Calculations on Te4As3PCl4 [P3m1] with rVV10 yield a V/N of 27 Å3/atom.